{"compound": "monoclinic Ba7Sb4O(010) surface", "space_group": "C2/m, #12", "system": "8.5 Å thin film", "method": "PBEsol", "electron affinity [eV]": 2.48}
{"compound": "monoclinic sodium thallium bromide (Na2Tl3Br5)", "space_group": "C2/m, #12", "system": "(100) surface, 12.7 Å thin film", "method": "r2SCAN", "electron affinity [eV]": 2.86}
{"compound": "orthorhombic Cd2HgS2Se(010) surface", "space_group": "Imm2, #44", "system": "4.2 Å thin film", "method": "HSEsol", "electron affinity [eV]": 3.70}
{"compound": "RbUAuTe3", "space_group": "Cmcm", "system": "(110) surface, 12.5 Å film", "method": "PBEsol", "electron affinity [eV]": 4.15}
{"compound": "monoclinic Hf2ZrS4Se2", "space_group": "Cm, #8", "system": "nanosheet, 1-layer", "method": "PBEsol", "electron affinity [eV]": 5.16}
{"compound": "HfTiPt2Se8", "space_group": "C2", "system": "sheet, 1 layer", "method": "PBEsol", "remark": "doubtful: the result may have an error that comes from the set-up or the analysis", "electron affinity [eV]": 4.68}
{"compound": "Cu2SiSeTe2", "space_group": "Cmc21", "system": "(010) surface, 3.5 Å film", "method": "HSE06", "electron affinity [eV]": 3.46}
{"compound": "trigonal rubidium scandium mercury bromide (RbScHgBr6)", "space_group": "P312, #149", "system": "(11-20) surface, 14.1 Å thin film", "method": "HSE06", "electron affinity [eV]": 4.10}
{"compound": "monoclinic sodium copper zirconium sulfide (Na2Cu2ZrS4)", "space_group": "C2/m, #12", "system": "(001) surface, 19.5 Å thin film", "method": "HSE12s", "remark": "doubtful: the run may have ended in a false, metastable or unconverged electronic or spin state", "electron affinity [eV]": 2.49}
{"compound": "tetragonal titanium platinum oxide (TiPtO4)", "space_group": "I4_1md, #109", "system": "(110) surface, 13.8 Å thin film", "method": "vdW-DF2", "electron affinity [eV]": 6.79}
{"compound": "orthorhombic K3F2Br(100) surface", "space_group": "Immm, #71", "system": "10.7 Å thin film", "method": "HSE06", "electron affinity [eV]": 1.07}
{"compound": "cubic K2YO6I(110) surface", "space_group": "Fm-3m, #225", "system": "11.6 Å thin film", "method": "r2SCAN+D3(BJ)", "electron affinity [eV]": 3.46}
{"compound": "monoclinic indium gallium telluride (InGaTe3)", "space_group": "Cc, #9", "system": "(010) surface, 6.4 Å thin film", "method": "PBEsol", "electron affinity [eV]": 4.63}
{"compound": "rhombohedral strontium thallium oxide (SrTl2O2)", "space_group": "R-3m, #166", "system": "nanosheet, 2-layer-thick film", "method": "HSE06+D3", "electron affinity [eV]": 2.69}
{"compound": "monoclinic PtTeSe4", "space_group": "C2/m, #12", "system": "nanosheet, 2-layer-thick film", "method": "r2SCAN+D3(BJ)", "electron affinity [eV]": 4.81}
{"compound": "tetragonal sodium chromium oxide (Na2CrO4)", "space_group": "I-42m, #121", "system": "(100) surface, 13.8 Å thin film", "method": "PBEsol", "electron affinity [eV]": 3.99}
{"compound": "alpha-TeO2(100) surface", "space_group": "P4_12_12, #92", "system": "9.7 Å thin film", "method": "r2SCAN", "electron affinity [eV]": 2.67}
{"compound": "orthorhombic calcium manganese oxide (Ca2MnO4)", "space_group": "Pbam, #55", "system": "(010) surface, 13.9 Å thin film", "method": "r2SCAN+rVV10", "electron affinity [eV]": 2.84}
{"compound": "monoclinic bismuth gallium oxide (Bi3GaO6)", "space_group": "P2_1/c, #14", "system": "(001) surface, 4.1 Å thin film", "method": "HISS+SOC", "remark": "doubtful: the cell's symmetry or starting geometry may have kept it from a lower structure", "electron affinity [eV]": 3.07}
{"compound": "orthorhombic palladium sulfide (Pd2S3)", "space_group": "Pmmn, #59", "system": "nanosheet, 1-layer", "method": "vdW-DF-cx", "electron affinity [eV]": 4.57}
{"compound": "aluminum arsenide (AlAs)", "system": "(110) surface, 16.1 Å thin film", "measured": "AlAs (F-43m): electron affinity 3.5 eV (approximate value)", "method": "HSE06@PBE", "electron affinity [eV]": 4.05}
{"compound": "Mg2Ta2O7", "space_group": "P-1", "system": "(010) surface, 5.1 Å film", "method": "PBEsol", "electron affinity [eV]": 2.83}
{"compound": "orthorhombic ordered Hg0.6Zn0.4Se0.2Te0.8(010) surface", "space_group": "Imm2, #44", "system": "4.4 Å thin film", "method": "r2SCAN", "electron affinity [eV]": 3.61}
{"compound": "trigonal Pb2SnS2Te(10-10) surface", "space_group": "P-3m1, #164", "system": "3.7 Å thin film", "method": "SCAN+rVV10", "remark": "doubtful: the cell's symmetry or starting geometry may have kept it from a lower structure", "electron affinity [eV]": 3.85}
{"compound": "monoclinic barium bismuth niobium oxide (Ba2BiNbO6)", "space_group": "C2/m, #12", "system": "(010) surface, 12.0 Å thin film", "method": "LDA", "electron affinity [eV]": 2.35}
{"compound": "KGeF2Cl", "space_group": "P21/m", "system": "(010) surface, 8.8 Å film", "method": "PBEsol", "electron affinity [eV]": 2.61}
{"compound": "monoclinic Cs2NH5(010) surface", "space_group": "Cm, #8", "system": "10.9 Å thin film", "method": "HSE06", "electron affinity [eV]": 0.61}
{"compound": "monoclinic magnesium tantalum nitride (Mg2TaN3)", "space_group": "C2/c, #15", "system": "(110) surface, 5.0 Å thin film", "method": "HLE17", "electron affinity [eV]": 2.92}
{"compound": "Si2Se", "system": "nanosheet", "method": "SG4", "electron affinity [eV]": 4.53}
{"compound": "monoclinic K2S2O5(010) surface", "space_group": "P2_1/m, #11", "system": "6.1 Å thin film", "method": "r2SCAN", "electron affinity [eV]": 1.97}
{"compound": "trigonal ScAgP2Se6", "space_group": "P-31c, #163", "system": "nanosheet, 2-layer-thick film", "method": "TASK", "electron affinity [eV]": 3.58}
{"compound": "tetragonal potassium gold carbide (KAuC2)", "space_group": "P4/mmm, #123", "system": "(110) surface, 14.9 Å thin film", "method": "TPSS", "electron affinity [eV]": 2.81}